Computed values

When Rb2O (Fm-3m) is measured, a = 6.74 Å (fluorite, X-ray diffraction). antifluorite Rb2O was studied in DFT (r2SCAN), where its lattice constant a equals 6.753 Å.
MoPt2-type VPt2 in Immm was studied in revTPSS, where its spin moment of V equals 0.00 μB.